{"formula": "monoclinic hafnium oxide", "sg": "P2_1/c", "case": "Co interstitial defect (Co_i), charge +1, spin 1, about Ci symmetry, nucleus: Hf with 7 O at 2.03 to 2.27 Å, 4.7 Å from the atom with the most spin, mean of 2 alike", "xc": "HSE", "remark": "hardly checked against measurements for such a metal; the isotropic part lacks core polarization", "hafnium-177 hyperfine interaction tensor eigenvalue closest to zero [MHz]": 1.06, "intermediate-magnitude principal value of the ¹⁷⁷Hf hyperfine tensor [MHz]": 1.08, "hafnium-177 hyperfine interaction tensor eigenvalue farthest from zero [MHz]": 1.56}